First-principles data

Crystal, Symmetry, System, Theory, Remark, Result
LaCuPdAu, Pmmm, -, vdW-DF3-opt1, -, volume 19.4 Å³/atom
Ir2MgGa, Fm-3m, -, r2SCAN, -, volume 14.1 Å³/atom
CaHfIrAl, F-43m, -, PBEsol, -, computed band gap 1.06 eV
W4SSe7, P3m1, -, r²SCAN+rVV10, -, density of states within about 0.4 eV of the Fermi level 0.439 states/eV per atom
AlB2-type HfB2, P6/mmm, +0.75% biaxial strain in the (10-10) plane, HSE06, without LO-TO splitting, top optical phonon 832 cm-1
GaSb4P2As3, I-4m2, -, r2SCAN, without LO-TO splitting, top optical phonon 328 cm-1
SrMgGa2Al, I-4m2, -, PET-OMAD-S (machine-learned potential), without LO-TO splitting, top optical phonon 256 cm-1
Ir2CuSn, Fm-3m, -, r²SCAN+D3(BJ), -, volume 14.6 Å³/atom